Calculated properties

compound; symmetry; functional; result
Fr2KNiF6; I4/mmm; GGA-PBEsol; maximum spin magnetic moment on a single atom 0.754 Bohr magnetons
iridium platinum germanide (IrPtGe₂); P2₁/m; PET-MAD-S 1.6 (machine-learned potential); formation energy per atom -0.43 eV atom⁻¹